r²SCAN+rVV10 run on NH₃/Ge(100)-p(2×2), clean surface with buckled dimers, adsorbed without dissociation, 0.78/nm² finished: shortest bond from adsorbate N to surface Ge = 2.12 Å, maximum adsorption-induced N–H bond length change = 0.005 Å